With DFT (r2SCAN), we obtain for K$_{2}$CaP$_{4}$O$_{12}$ (I-4) a theoretical least direct gap of 6.73 eV. With r2SCAN+U, we obtain for Na2LiCoF6 (I4/m) an energy above hull of 13 meV/atom and a density of 3.57 g/cm³.